{"compound": "AlGaPAs", "space_group": "R3m, no. 160", "system": "-3% axial strain in the [0001] direction", "method": "DFT (PBEsol)", "mean atomic volume [Å³ per atom]": 21.1}
{"compound": "wurtzite MgSe", "space_group": "P6₃mc, no. 186", "method": "r2SCAN meta-GGA", "mean atomic volume [Å³ per atom]": 26.2}